Calculated properties

r2SCAN meta-GGA run on CaNb3S6 in P6322 finished: mean atoms-in-molecules (AIM) charge on Ca = 1.54 e, mean atoms-in-molecules (AIM) charge on Nb = 1.61 e, mean atoms-in-molecules (AIM) charge on S = -1.06 e
r2SCAN meta-GGA run on AuP3 in Pmmn finished: mean atoms-in-molecules (AIM) charge on Au = -0.14 e, mean atoms-in-molecules (AIM) charge on P = 0.05 e
r2SCAN meta-GGA run on Sc3RhGa3Ge2 in P-62m finished: mean atoms-in-molecules (AIM) charge on Sc = 1.52 e, mean atoms-in-molecules (AIM) charge on Rh = -1.42 e, mean atoms-in-molecules (AIM) charge on Ga = -0.03 e, mean atoms-in-molecules (AIM) charge on Ge = -1.53 e
r2SCAN meta-GGA run on Y3Mg2TiS8 in R-3m finished: mean atoms-in-molecules (AIM) charge on Y = 2.04 e, mean atoms-in-molecules (AIM) charge on Mg = 1.69 e, mean atoms-in-molecules (AIM) charge on Ti = 1.75 e, mean atoms-in-molecules (AIM) charge on S = -1.41 e
r2SCAN meta-GGA run on Sr3Pt7Ga2 in R-3m finished: mean atoms-in-molecules (AIM) charge on Sr = 1.40 e, mean atoms-in-molecules (AIM) charge on Pt = -0.79 e, mean atoms-in-molecules (AIM) charge on Ga = 0.67 e
r²SCAN+rVV10 run on Cu2CdI3Br in Cm finished: mean atoms-in-molecules (AIM) charge on Cu = 0.42 e, mean atoms-in-molecules (AIM) charge on Cd = 0.85 e, mean atoms-in-molecules (AIM) charge on I = -0.38 e, mean atoms-in-molecules (AIM) charge on Br = -0.54 e
r2SCAN meta-GGA run on ScNiAlN in P4/nmm finished: mean atoms-in-molecules (AIM) charge on Sc = 1.77 e, mean atoms-in-molecules (AIM) charge on Ni = -1.38 e, mean atoms-in-molecules (AIM) charge on Al = 1.80 e, mean atoms-in-molecules (AIM) charge on N = -2.19 e
r2SCAN meta-GGA run on UNi4P2 in P42/mnm finished: mean atoms-in-molecules (AIM) charge on U = 1.63 e, mean atoms-in-molecules (AIM) charge on Ni = 0.00 e, mean atoms-in-molecules (AIM) charge on P = -0.82 e
r²SCAN+rVV10 run on C14H10ClNO2 in Cc finished: mean atoms-in-molecules (AIM) charge on C = 0.19 e, mean atoms-in-molecules (AIM) charge on H = 0.12 e, mean atoms-in-molecules (AIM) charge on O = -1.17 e, mean atoms-in-molecules (AIM) charge on N = -1.29 e, mean atoms-in-molecules (AIM) charge on Cl = -0.26 e
r2SCAN meta-GGA run on FePt15Zn4 in P4/mmm finished: mean atoms-in-molecules (AIM) charge on Fe = 1.06 e, mean atoms-in-molecules (AIM) charge on Pt = -0.29 e, mean atoms-in-molecules (AIM) charge on Zn = 0.81 e
r2SCAN meta-GGA run on Sr2CuAg in Amm2 finished: mean atoms-in-molecules (AIM) charge on Sr = 1.25 e, mean atoms-in-molecules (AIM) charge on Cu = -1.16 e, mean atoms-in-molecules (AIM) charge on Ag = -1.35 e
r2SCAN meta-GGA run on ordered RhIn0.5Al0.5 in P4/mmm finished: mean atoms-in-molecules (AIM) charge on Rh = -1.35 e, mean atoms-in-molecules (AIM) charge on In = 0.64 e, mean atoms-in-molecules (AIM) charge on Al = 2.05 e